isolated slab with 6 metal-atom layers built from bulk ferroelectric Pca21 ZrO2 in the (001) orientation, polar axis c, 1×2 cell, with 2 × (OH⁻ added on the positive face and H⁺ added on the negative face), doped with 2 Sc for Zr and 1 O vacancy per 53 Å² cell, dopants in the outermost cation layer at the polarization's negative face by LDA on r2SCAN+rVV10 geometries (remark: the same calculation in r2SCAN+rVV10 missed its lab check; the doped film is only metastable with the dopants in the middle; includes a lasting rearrangement of the host with the dopants in the middle; includes a rearrangement of a face with the dopants in the middle) => segregation energy from the film center, negative if favorable -0.477 eV per Sc
isolated slab with 6 metal-atom layers built from bulk P21/c Hf0.5Zr0.5O2 in the (-111) orientation, Hf and Zr in alternate planes, bare, doped with 2 Sc for Hf and 1 O vacancy per 44 Å² cell, dopants in the second cation layer by r2SCAN+rVV10 (remark: this method missed its lab check; includes a move of the O vacancy to the surface) => segregation energy from the film center, negative if favorable -0.368 eV per Sc